Simulation summary

Formula & Case & Method & Remark & Calculated mean energy of the In p level in the gap (above the valence band edge) [eV] & Calculated bottom of the In p level in the gap (above the valence band edge) [eV] & Calculated top of the In p level in the gap (above the valence band edge) [eV] & In p gap-state occupancy [%] & Share on In of the In p level in the gap [%] \\
\hline
In-doped 3C-SiC (F-43m) with 6.25% of the C sites substituted (3.0×10²¹ cm⁻³) & periodic charge-neutral doping, pristine r2SCAN lattice constants, SOC not included & HSE06 on r2SCAN geometries & not checked against measurements; the valence band edge is ill-defined & 1.56 & 1.52 & 1.59 & 100 & 31 \\